Simulation summary

B2 ScRh [Pm-3m], (110) slab, 6.8 Å thick film; HSE06 (remark: doubtful); work function: 3.8 eV
NbMo2 [Fmmm], (010) surface, 9.0 Å film; PBE; work function: 4.1 eV
Cu2NiSn [Cmcm], (001) slab, 6.5 Å thick film; BLYP; work function: 4.1 eV
Li2AgCd, (100) thin film, roughly 11 Å in thickness, a {110} face of the cubic parent, outermost silver substituted with magnesium; PBE; work function: 3.2 eV
MoReS4 [Pm], two-dimensional crystal, 3-layer; r2SCAN+SOC; work function: 4.6 eV
titanium(IV) carbide (TiC), (001) thin film, around 13 angstroms thick, outermost titanium swapped out for hafnium; r²SCAN; work function: 4.1 eV
CaAgP [P-62m], (10-10) slab, 12.2 Å thick film; PBE (remark: doubtful); work function: 2.6 eV
tantalum tetratelluride (TaTe4) [P4/mcc], (100) slab, 13.2 Å thick film; LDA; work function: 5.0 eV
TiCoSi [Pnma], (010) slab, 7.3 Å thick film; PBEsol; work function: 4.6 eV
rhombohedral trinickel disulphide, (10-11) slab, 8.1 Å thick film; r2SCAN+rVV10; work function: 4.7 eV
ScVSi2 [Pmn21], (100) slab, 3.6 Å thick film; PBE; work function: 4.2 eV
WC-type niobium(III) nitride [P-6m2], (11-20) slab, 8.8 Å thick film; r²SCAN; work function: 4.1 eV; vs experiment: NbN (phase not stated): work function = 3.92 eV